[HSE12] Sc3S2 [R-3m, #166]: lowest optical phonon at the zone centre (negative if imaginary) = 145.5 cm⁻¹